Simulation summary

Au3 Ga1 Te4 [I-42m] / HSE06 / formation energy from the elements: -0.15 eV atom⁻¹
La2YMn4Sn4 [Immm], at 2 GPa / HSE06 (remark: not the ground state) / calculated electronic band gap: 0.00 eV
Pb1 Pt6 Ta1 [Amm2], under biaxial strain of +0.5% in the (100) plane / EAM (force field) (remark: doubtful: it relaxed to a cell whose proportions differ from the given one's by over 8%) / volume per atom: 17.9 Å^3/atom
Ag1 Cl6 Cs2 Rh1 [Fm-3m], fixed Rb2AgRhCl6 cell / HSE06 / calculated electronic band gap: 2.33 eV